First-principles data

clean monoclinic ZrO2(-111) surface, reaction Zr(OiPr)3* + iPrOH(g) → Zr(OiPr)4* + H* (on O) at a top Zr atom (originally bonded to 6 O), surface area of 1.33 nm² per cell by HSE06-D3(BJ)//r²SCAN+rVV10 (remark: not checked against measurements; a state may be metastable; crowded by its periodic images; the last uptake includes an O atom's return to its site) -> energy of reaction for ligand uptake -0.90 eV
sixfold-coordinated site on the α-AlF3 (01-12) surface, reaction Al(OH)* + F* + H2O(g) → Al(OH)2* + HF(g) at a top Al atom (originally bonded to 6 F), surface area of 1.92 nm² per cell by rev-vdW-DF2//r²SCAN+rVV10 (remark: not checked against measurements) -> energy of reaction for ligand uptake 0.11 eV